Relaxed structures from a DFT study of Cr on Ge's site at the Lomer edge dislocation in Ge (Fd-3m)

They can include metastable forms and reference structures, such as a clean host or a free molecule. Learned potentials proposed many of the starting structures, and made any amorphous part.

The defect in the dipole's cell (CrGe559, net moment 4 μB), relaxed in r2SCAN:
560
Lattice="19.962 -20.1924 -2.0262 19.9653 20.1924 1.9898 0 0 16.0607" pbc="T T T"
Ge 33.311 -0.567 -0.053
Ge 19.918 -18.031 -0.018
Ge 22.071 -16.592 -0.022
Ge 18.043 -16.495 -0.019
Ge 20.477 -12.265 -0.02
Ge 24.489 -12.275 -0.024
Ge 16.58 -12.19 -0.015
Ge 12.664 -12.084 -0.013
Ge 26.562 -10.856 -0.026
Ge 10.655 -10.756 -0.01
Ge 18.555 -10.779 -0.016
Ge 22.491 -10.82 -0.023
Ge 14.655 -10.747 -0.014
Ge 8.646 -6.763 -0.008
Ge 12.642 -6.761 -0.012
Ge 16.517 -6.597 -0.014
Ge 20.391 -6.487 -0.02
Ge 24.423 -6.456 -0.024
Ge 28.55 -6.321 -0.029
Ge 32.655 -6.32 -0.032
Ge 10.642 -5.466 -0.01
Ge 6.78 -5.257 -0.008
Ge 14.505 -5.254 -0.012
Ge 18.355 -5.049 -0.018
Ge 22.334 -5.033 -0.021
Ge 26.396 -4.963 -0.026
Ge 34.81 -4.968 -0.033
Ge 30.598 -4.793 -0.031
Ge 9.392 -1.302 -0.009
Ge 11.887 -1.301 -0.01
Ge 5.617 -0.816 -0.002
Ge 15.659 -0.814 -0.015
Ge 1.573 -0.74 0.003
Ge 19.698 -0.74 -0.016
Ge 23.739 -0.693 -0.018
Ge 37.441 -0.679 -0.016
Ge 27.83 -0.57 -0.029
Ge 19.634 -19.448 1.99
Ge 22.31 -15.161 1.984
Ge 18.327 -15.117 2.005
Ge 20.379 -13.693 1.985
Ge 24.408 -13.743 1.981
Ge 16.51 -13.554 1.995
Ge 10.647 -9.416 1.995
Ge 14.661 -9.411 1.995
Ge 18.555 -9.388 1.994
Ge 22.492 -9.368 1.986
Ge 26.564 -9.352 1.982
Ge 30.606 -9.345 1.979
Ge 8.634 -8.095 1.997
Ge 12.656 -8.09 1.996
Ge 16.585 -7.966 1.993
Ge 20.485 -7.913 1.989
Ge 24.496 -7.923 1.984
Ge 28.578 -7.838 1.98
Ge 10.642 -4.165 1.997
Ge 6.865 -3.896 1.999
Ge 14.418 -3.893 1.996
Ge 18.173 -3.632 1.989
Ge 22.156 -3.599 1.986
Ge 26.268 -3.501 1.983
Ge 34.926 -3.503 1.976
Ge 30.592 -3.262 1.979
Ge 8.868 -2.592 1.997
Ge 12.413 -2.591 1.997
Ge 5.18 -2.217 2.003
Ge 16.099 -2.212 1.992
Ge 20.053 -2.151 1.989
Ge 24.074 -2.114 1.987
Ge 37.118 -2.123 1.971
Ge 28.24 -1.98 1.983
Ge 32.946 -1.982 1.976
Cr 33.229 1.686 1.987
Ge 8.249 1.973 2.001
Ge 13.027 1.975 1.994
Ge 4.044 2.116 2.004
Ge 17.223 2.117 1.99
Ge 21.287 2.162 1.987
Ge 25.319 2.227 1.985
Ge 35.832 2.311 1.971
Ge 29.136 2.622 1.98
Ge 10.638 3.239 1.998
Ge 6.266 3.493 2.001
Ge 15.007 3.494 1.994
Ge 19.154 3.598 1.99
Ge 23.195 3.633 1.987
Ge 27.053 3.899 1.982
Ge 31.259 3.901 1.982
Ge 33.999 4.09 1.974
Ge 8.615 7.82 1.999
Ge 12.675 7.82 1.996
Ge 16.766 7.915 1.993
Ge 20.786 7.915 1.988
Ge 24.688 7.977 1.984
Ge 28.634 8.077 1.981
Ge 10.644 9.325 1.998
Ge 14.69 9.335 1.995
Ge 18.769 9.362 1.992
Ge 22.712 9.396 1.985
Ge 26.624 9.406 1.983
Ge 24.743 13.579 1.983
Ge 16.827 13.733 1.994
Ge 20.859 13.7 1.989
Ge 22.9 15.129 1.987
Ge 18.913 15.157 1.99
Ge 30.722 5.362 3.905
Ge 20.025 -18.039 3.996
Ge 18.147 -16.555 3.998
Ge 22.132 -16.594 3.992
Ge 20.475 -12.268 3.998
Ge 24.488 -12.277 3.99
Ge 16.576 -12.195 4.009
Ge 12.65 -12.041 4.032
Ge 26.561 -10.857 3.988
Ge 18.552 -10.783 4.001
Ge 22.489 -10.822 3.992
Ge 10.638 -10.735 4.014
Ge 14.662 -10.74 4.009
Ge 8.646 -6.765 4.005
Ge 12.641 -6.76 4.004
Ge 16.517 -6.596 4.001
Ge 20.392 -6.486 3.996
Ge 24.423 -6.456 3.992
Ge 28.55 -6.321 3.99
Ge 32.655 -6.32 3.987
Ge 10.641 -5.466 4.005
Ge 6.78 -5.258 4.005
Ge 14.505 -5.254 4.003
Ge 18.355 -5.048 3.997
Ge 22.334 -5.033 3.995
Ge 26.397 -4.963 3.991
Ge 34.811 -4.968 3.985
Ge 30.598 -4.794 3.989
Ge 9.391 -1.302 4.004
Ge 11.886 -1.301 4.004
Ge 5.615 -0.816 4.008
Ge 15.659 -0.813 3.998
Ge 1.572 -0.743 4.008
Ge 19.698 -0.739 3.994
Ge 23.738 -0.691 3.991
Ge 37.437 -0.679 3.959
Ge 27.828 -0.569 3.993
Ge 33.308 -0.569 4.006
Ge 7.848 0.557 4.008
Ge 13.427 0.56 4.001
Ge 3.731 0.694 4.011
Ge 17.54 0.698 3.998
Ge 21.588 0.748 3.995
Ge 25.625 0.812 3.996
Ge 35.526 0.823 3.984
Ge 29.359 1.292 4.018
Ge 31.795 1.332 4.001
Ge 10.644 4.773 4.005
Ge 6.421 4.955 4.007
Ge 14.868 4.956 4.001
Ge 18.946 5.032 3.995
Ge 22.942 5.05 3.989
Ge 26.795 5.255 3.979
Ge 34.449 5.323 4.012
Ge 8.586 6.301 4.005
Ge 12.701 6.301 4.003
Ge 16.846 6.447 3.999
Ge 20.892 6.483 3.993
Ge 24.777 6.601 3.985
Ge 28.708 6.694 3.95
Ge 32.592 6.829 4.026
Ge 14.688 10.84 4.002
Ge 18.763 10.816 3.999
Ge 22.705 10.793 3.992
Ge 26.611 10.754 3.987
Ge 24.682 12.203 3.99
Ge 16.757 12.264 4
Ge 20.77 12.27 3.995
Ge 12.67 12.355 4.004
Ge 19.086 16.593 3.998
Ge 23.075 16.551 3.994
Ge 21.191 18.033 3.994
Ge 19.67 -19.449 6.004
Ge 22.32 -15.16 6.001
Ge 18.341 -15.132 6.004
Ge 20.381 -13.7 6.002
Ge 24.413 -13.743 5.998
Ge 16.508 -13.577 6.009
Ge 10.638 -9.406 6.02
Ge 14.663 -9.405 6.015
Ge 18.554 -9.389 6.009
Ge 22.492 -9.37 6.001
Ge 26.563 -9.354 5.998
Ge 30.606 -9.347 5.994
Ge 8.626 -8.088 6.017
Ge 12.654 -8.089 6.012
Ge 16.587 -7.963 6.011
Ge 20.485 -7.914 6.004
Ge 24.496 -7.924 5.999
Ge 28.577 -7.841 5.996
Ge 10.641 -4.164 6.012
Ge 6.863 -3.894 6.011
Ge 14.418 -3.891 6.009
Ge 18.174 -3.629 6.003
Ge 22.157 -3.596 6
Ge 26.266 -3.501 5.999
Ge 34.945 -3.513 5.998
Ge 30.591 -3.264 6.002
Ge 8.867 -2.591 6.012
Ge 12.413 -2.591 6.011
Ge 5.18 -2.215 6.016
Ge 16.099 -2.209 6.006
Ge 20.053 -2.148 6.003
Ge 24.074 -2.11 6.001
Ge 37.121 -2.103 5.98
Ge 28.239 -1.982 6.003
Ge 32.957 -2.012 6.014
Ge 8.264 1.972 6.015
Ge 13.02 1.974 6.008
Ge 4.088 2.111 6.019
Ge 17.197 2.115 6.005
Ge 21.224 2.157 6.002
Ge 25.178 2.216 6
Ge 36.029 2.226 5.987
Ge 28.856 2.615 6.002
Ge 32.379 2.573 6.01
Ge 10.641 3.237 6.012
Ge 6.289 3.494 6.015
Ge 14.994 3.495 6.009
Ge 19.116 3.6 6.005
Ge 23.105 3.638 6.002
Ge 26.849 3.907 5.996
Ge 34.357 3.914 5.992
Ge 30.639 4.183 5.99
Ge 8.615 7.82 6.013
Ge 12.675 7.82 6.011
Ge 16.766 7.914 6.006
Ge 20.788 7.913 6
Ge 24.692 7.973 5.993
Ge 28.651 8.055 5.963
Ge 10.644 9.325 6.012
Ge 14.69 9.335 6.009
Ge 18.77 9.361 6.004
Ge 22.715 9.394 5.997
Ge 26.637 9.39 5.979
Ge 24.742 13.58 5.996
Ge 16.826 13.732 6.008
Ge 20.859 13.7 6.003
Ge 22.899 15.129 6
Ge 18.913 15.156 6.005
Ge 20.036 -18.039 8.011
Ge 18.159 -16.552 8.011
Ge 22.14 -16.594 8.008
Ge 20.477 -12.271 8.011
Ge 24.489 -12.278 8.006
Ge 16.579 -12.205 8.016
Ge 12.656 -12.073 8.019
Ge 26.561 -10.859 8.004
Ge 10.642 -10.751 8.02
Ge 14.659 -10.751 8.016
Ge 18.552 -10.788 8.014
Ge 22.49 -10.824 8.008
Ge 8.637 -6.756 8.021
Ge 12.64 -6.757 8.018
Ge 16.519 -6.59 8.015
Ge 20.393 -6.485 8.01
Ge 24.423 -6.457 8.007
Ge 28.551 -6.325 8.006
Ge 32.658 -6.324 8.002
Ge 10.639 -5.465 8.019
Ge 6.775 -5.252 8.021
Ge 14.504 -5.251 8.017
Ge 18.357 -5.044 8.012
Ge 22.336 -5.031 8.009
Ge 26.397 -4.964 8.007
Ge 34.818 -4.979 8.002
Ge 30.601 -4.798 8.006
Ge 9.394 -1.304 8.02
Ge 11.888 -1.303 8.019
Ge 5.627 -0.82 8.025
Ge 15.656 -0.814 8.014
Ge 1.595 -0.749 8.027
Ge 19.692 -0.742 8.012
Ge 23.733 -0.693 8.009
Ge 37.478 -0.694 7.994
Ge 27.835 -0.557 8.005
Ge 33.38 -0.571 8.002
Ge 7.856 0.557 8.023
Ge 13.425 0.56 8.016
Ge 3.749 0.694 8.027
Ge 17.535 0.699 8.013
Ge 21.578 0.75 8.01
Ge 25.611 0.82 8.009
Ge 35.6 0.82 7.996
Ge 29.365 1.312 8.005
Ge 31.852 1.297 8.018
Ge 10.643 4.771 8.02
Ge 6.426 4.955 8.023
Ge 14.862 4.956 8.016
Ge 18.932 5.034 8.012
Ge 22.915 5.056 8.008
Ge 26.758 5.268 8.004
Ge 34.461 5.275 8
Ge 30.62 5.472 8.005
Ge 8.588 6.301 8.021
Ge 12.698 6.301 8.018
Ge 16.837 6.449 8.015
Ge 20.875 6.489 8.011
Ge 24.747 6.611 8.007
Ge 28.626 6.77 8.003
Ge 32.602 6.789 8.005
Ge 26.614 10.745 7.99
Ge 14.689 10.838 8.017
Ge 18.764 10.814 8.012
Ge 22.705 10.791 8.005
Ge 24.685 12.197 7.997
Ge 16.758 12.262 8.014
Ge 20.771 12.268 8.009
Ge 12.671 12.351 8.019
Ge 23.077 16.549 8.008
Ge 19.084 16.602 8.006
Ge 21.194 18.036 8.008
Ge 19.67 -19.449 10.017
Ge 22.32 -15.16 10.017
Ge 18.341 -15.132 10.019
Ge 20.381 -13.7 10.018
Ge 24.413 -13.744 10.014
Ge 16.508 -13.577 10.023
Ge 10.637 -9.405 10.02
Ge 14.663 -9.403 10.018
Ge 18.554 -9.388 10.018
Ge 22.491 -9.371 10.015
Ge 26.561 -9.356 10.013
Ge 30.606 -9.349 10.01
Ge 8.625 -8.087 10.027
Ge 12.654 -8.088 10.024
Ge 16.587 -7.962 10.02
Ge 20.485 -7.913 10.018
Ge 24.495 -7.926 10.014
Ge 28.576 -7.845 10.011
Ge 10.642 -4.165 10.028
Ge 6.865 -3.896 10.031
Ge 14.419 -3.892 10.026
Ge 18.173 -3.63 10.02
Ge 22.156 -3.598 10.017
Ge 26.27 -3.499 10.013
Ge 34.947 -3.511 10.006
Ge 30.605 -3.256 10.009
Ge 8.868 -2.591 10.028
Ge 12.414 -2.591 10.027
Ge 5.184 -2.216 10.034
Ge 16.099 -2.21 10.022
Ge 20.053 -2.149 10.02
Ge 24.073 -2.112 10.017
Ge 37.137 -2.117 10.001
Ge 28.241 -1.975 10.012
Ge 32.973 -1.991 10.006
Ge 8.268 1.972 10.031
Ge 13.018 1.974 10.024
Ge 4.095 2.112 10.034
Ge 17.194 2.115 10.02
Ge 21.217 2.157 10.018
Ge 25.169 2.219 10.016
Ge 36.048 2.223 10.003
Ge 28.843 2.6 10.011
Ge 32.387 2.591 10.011
Ge 10.642 3.237 10.028
Ge 6.294 3.494 10.031
Ge 14.992 3.495 10.024
Ge 19.111 3.602 10.021
Ge 23.095 3.64 10.018
Ge 26.843 3.907 10.013
Ge 34.376 3.913 10.007
Ge 30.62 4.17 10.01
Ge 8.615 7.818 10.029
Ge 12.673 7.819 10.027
Ge 16.762 7.915 10.023
Ge 20.779 7.916 10.018
Ge 24.677 7.982 10.015
Ge 28.606 8.103 10.012
Ge 10.643 9.323 10.028
Ge 14.688 9.334 10.025
Ge 18.765 9.363 10.021
Ge 22.703 9.401 10.017
Ge 26.603 9.426 10.014
Ge 24.748 13.568 10.012
Ge 16.833 13.724 10.026
Ge 20.859 13.7 10.016
Ge 22.904 15.122 10.014
Ge 18.913 15.16 10.015
Ge 20.026 -18.039 12.026
Ge 18.147 -16.556 12.023
Ge 22.132 -16.594 12.025
Ge 20.473 -12.269 12.024
Ge 24.487 -12.278 12.023
Ge 16.576 -12.194 12.022
Ge 12.649 -12.041 12.005
Ge 26.56 -10.859 12.021
Ge 18.551 -10.782 12.027
Ge 22.488 -10.823 12.024
Ge 10.637 -10.735 12.026
Ge 14.661 -10.74 12.023
Ge 8.645 -6.764 12.039
Ge 12.641 -6.76 12.033
Ge 16.517 -6.595 12.031
Ge 20.392 -6.485 12.025
Ge 24.423 -6.456 12.021
Ge 28.551 -6.324 12.015
Ge 32.658 -6.323 12.014
Ge 10.641 -5.465 12.035
Ge 6.78 -5.257 12.039
Ge 14.505 -5.253 12.033
Ge 18.355 -5.047 12.028
Ge 22.335 -5.031 12.025
Ge 26.397 -4.964 12.019
Ge 34.817 -4.976 12.011
Ge 30.601 -4.797 12.013
Ge 9.394 -1.304 12.036
Ge 11.888 -1.303 12.035
Ge 1.595 -0.75 12.042
Ge 5.626 -0.818 12.042
Ge 15.656 -0.814 12.03
Ge 19.692 -0.742 12.028
Ge 23.733 -0.694 12.024
Ge 37.478 -0.694 12.009
Ge 27.836 -0.558 12.02
Ge 33.38 -0.57 12.01
Ge 7.856 0.558 12.039
Ge 13.426 0.56 12.032
Ge 3.748 0.695 12.042
Ge 17.535 0.699 12.028
Ge 21.578 0.75 12.025
Ge 25.611 0.82 12.022
Ge 35.601 0.82 12.009
Ge 29.365 1.312 12.018
Ge 31.852 1.297 12.005
Ge 10.643 4.771 12.036
Ge 6.426 4.955 12.039
Ge 14.862 4.956 12.033
Ge 18.932 5.034 12.029
Ge 22.915 5.056 12.026
Ge 26.758 5.267 12.022
Ge 34.461 5.275 12.014
Ge 30.62 5.472 12.016
Ge 8.588 6.301 12.037
Ge 12.698 6.301 12.035
Ge 16.837 6.449 12.031
Ge 20.875 6.49 12.028
Ge 24.747 6.611 12.023
Ge 28.626 6.77 12.021
Ge 32.602 6.789 12.011
Ge 26.613 10.747 12.036
Ge 14.689 10.837 12.034
Ge 18.767 10.812 12.031
Ge 22.703 10.795 12.026
Ge 24.684 12.2 12.029
Ge 12.671 12.35 12.035
Ge 16.762 12.256 12.032
Ge 20.769 12.274 12.028
Ge 23.082 16.545 12.023
Ge 19.094 16.59 12.028
Ge 21.201 18.031 12.023
Ge 19.636 -19.446 14.032
Ge 22.308 -15.162 14.034
Ge 18.325 -15.118 14.018
Ge 20.376 -13.694 14.035
Ge 24.406 -13.745 14.031
Ge 16.509 -13.554 14.036
Ge 10.647 -9.416 14.045
Ge 14.66 -9.41 14.037
Ge 18.554 -9.388 14.035
Ge 22.492 -9.368 14.03
Ge 26.563 -9.353 14.026
Ge 30.606 -9.346 14.024
Ge 8.634 -8.095 14.046
Ge 12.656 -8.09 14.04
Ge 16.584 -7.966 14.038
Ge 20.485 -7.913 14.033
Ge 24.496 -7.923 14.029
Ge 28.577 -7.84 14.025
Ge 10.642 -4.165 14.044
Ge 6.865 -3.894 14.046
Ge 14.419 -3.892 14.042
Ge 18.173 -3.631 14.036
Ge 22.156 -3.596 14.033
Ge 26.266 -3.501 14.026
Ge 34.945 -3.511 14.017
Ge 30.591 -3.263 14.017
Ge 8.868 -2.591 14.044
Ge 12.414 -2.591 14.043
Ge 5.182 -2.214 14.05
Ge 16.099 -2.21 14.038
Ge 20.053 -2.149 14.036
Ge 24.074 -2.11 14.033
Ge 37.121 -2.102 14.024
Ge 28.239 -1.982 14.023
Ge 32.957 -2.009 13.999
Ge 8.264 1.972 14.047
Ge 13.02 1.974 14.04
Ge 17.197 2.115 14.036
Ge 21.224 2.157 14.033
Ge 25.178 2.215 14.031
Ge 36.03 2.226 14.019
Ge 28.857 2.615 14.021
Ge 32.379 2.574 14.013
Ge 10.641 3.237 14.044
Ge 6.289 3.493 14.047
Ge 14.995 3.495 14.04
Ge 19.116 3.6 14.037
Ge 23.105 3.638 14.034
Ge 26.85 3.906 14.03
Ge 34.358 3.914 14.022
Ge 30.639 4.184 14.032
Ge 8.614 7.818 14.045
Ge 12.675 7.819 14.043
Ge 16.766 7.914 14.04
Ge 20.788 7.913 14.038
Ge 24.691 7.975 14.035
Ge 10.644 9.323 14.044
Ge 14.691 9.333 14.042
Ge 18.771 9.36 14.04
Ge 22.714 9.396 14.034
Ge 26.636 9.392 14.046
Ge 24.741 13.582 14.033
Ge 16.832 13.726 14.038
Ge 20.858 13.704 14.038
Ge 22.899 15.132 14.035
Ge 18.912 15.162 14.04
Ge 4.088 2.112 14.051
Ge 28.649 8.056 14.06
Ge 13.428 0.56 16.047
Ge 17.541 0.698 16.043
Ge 21.589 0.747 16.039
Ge 25.626 0.81 16.035
Ge 35.531 0.822 16.021
Ge 29.362 1.291 16.005
Ge 31.799 1.337 16.026
Ge 14.868 4.955 16.048
Ge 18.946 5.032 16.045
Ge 22.94 5.05 16.045
Ge 26.793 5.256 16.047
Ge 34.448 5.325 15.999
Ge 16.845 6.447 16.048
Ge 20.892 6.484 16.046
Ge 24.775 6.602 16.043
Ge 32.589 6.829 15.989
Ge 14.689 10.839 16.048
Ge 18.764 10.816 16.046
Ge 22.705 10.793 16.04
Ge 26.611 10.754 16.039
Ge 24.682 12.203 16.038
Ge 16.757 12.263 16.047
Ge 20.771 12.27 16.042
Ge 12.67 12.352 16.049
Ge 23.076 16.554 16.044
Ge 21.193 18.039 16.044
Ge 7.849 0.557 16.054
Ge 3.733 0.695 16.057
Ge 10.643 4.772 16.051
Ge 6.42 4.954 16.055
Ge 30.718 5.361 16.119
Ge 8.585 6.3 16.053
Ge 12.701 6.301 16.05
Ge 28.706 6.696 16.072
Ge 19.084 16.603 16.051
